crystal  space group  case  functional  DOS near EF (about ±0.4 eV) [states/eV per atom]
Ni3In7  Im-3m  Pb substituting for In (4-fold site), 1 in 28  HSEsol  0.193
AlMg3Sr4  P4/mmm  neutral V_{Sr} center (8-fold site), 32 atoms per supercell  DFT (PBEsol)  0.817
Al2RhRu3Ti2  Pmm2  Ni_{Ru} center (next to 2 Al, 2 Rh, 4 Ru and 6 Ti), sublattice concentration 1/12  r²SCAN+rVV10  0.281
ordered ScTe0.5Se0.5  P4/mmm  -  DFT-LDA  0.770